Simulation summary

Compound  Space group  Functional  Remark  Bulk/shear modulus ratio  Speed of longitudinal sound waves [km s⁻¹]  Shear-wave speed cs [km s⁻¹]  Mean acoustic wave velocity [km s⁻¹]  θD [K]  Minimum lattice thermal conductivity [W/(m·K)]
monoclinic K3Fe(CN)6  -  r2SCAN  -  4.06  3.66  1.57  1.78  201  0.55
CoPd4Pt  C2/m, no. 12  r2SCAN  metallic, and in good metals electrons carry most of the heat  2.73  4.71  2.34  2.62  320  0.88
HoPdIn  P-62m  r2SCAN  metallic, and in good metals electrons carry most of the heat  3.13  3.74  1.77  1.99  214  0.53
MgZrAu2  Fm-3m, no. 225  r2SCAN  metallic, and in good metals electrons carry most of the heat  3.55  3.94  1.78  2.01  225  0.59
rock-salt YTe  Fm-3m  r2SCAN+rVV10  metallic, and in good metals electrons carry most of the heat  2.67  4.08  2.04  2.29  222  0.48
ZrFe4Al8  I4/mmm  r2SCAN  metallic, and in good metals electrons carry most of the heat  1.35  7.28  4.44  4.91  605  1.5
BaAu4Ge2  C2/m, no. 12  r2SCAN  metallic, and in good metals electrons carry most of the heat  3.54  2.98  1.35  1.52  160  0.39
Rb2Hg2PdBr8  C2/m, no. 12  r2SCAN+rVV10  -  2.12  2.24  1.21  1.35  127  0.26
In2Ru2O7  Fd-3m  r2SCAN  -  2.31  6.77  3.55  3.97  526  1.5
Ba3Pt4As4  Immm, no. 71  r2SCAN  metallic, and in good metals electrons carry most of the heat  2.25  3.73  1.97  2.21  228  0.51
LaGeF  Cmcm, no. 63  r2SCAN  metallic, and in good metals electrons carry most of the heat  1.78  4.90  2.78  3.09  340  0.79
BaPdSn  P213  r2SCAN  metallic, and in good metals electrons carry most of the heat  3.14  3.32  1.57  1.76  168  0.37
ordered VW1.5Mo1.5  Immm, no. 71  r2SCAN  metallic, and in good metals electrons carry most of the heat  2.33  5.74  3.00  3.36  404  1.1
HfZrTi2P2  I4mm, no. 107  r2SCAN  metallic, and in good metals electrons carry most of the heat  1.73  6.29  3.59  3.99  469  1.2
Zn3Al7  C2/m  r2SCAN  metallic, and in good metals electrons carry most of the heat  2.71  5.72  2.84  3.19  380  1.0
Sr4Pt2Zn3  C2/m  r2SCAN  metallic, and in good metals electrons carry most of the heat  1.98  3.00  1.65  1.84  182  0.39